Computed values

When an O atom (of a hydroxyl; neighbours In at 2.14 Å (which has 6 O), Zn at 2.21 Å (6 O); H at 0.981 Å; 0.98 Å from the defect) at interstitial H (charge +1; as a hydroxyl; nearest metals Zn at 2.5 Å, Zn at 2.5 Å, In at 2.6 Å, In at 2.8 Å and In at 3.1 Å) in amorphous InGaZnO4 (1 eV broadening, energy scale calibrated to ZnO's measured peak) is calculated with LAK with a full core hole on r²SCAN geometries (remark: such values missed their lab check; a learned potential made the glass; includes a lasting rearrangement of the glass), the oxygen K-edge photoabsorption onset (defined by σ reaching 0.25 Mb) is 532.44 eV, the centre of gravity of the oxygen K-edge X-ray absorption spectrum over 528–548 eV is 538.99 eV, the energy of the 1st of 2 peaks in the oxygen K-edge X-ray absorption spectrum is 535.8 eV and the energy of the 2nd of 2 maxima in the oxygen K-edge X-ray absorption spectrum is 538.4 eV.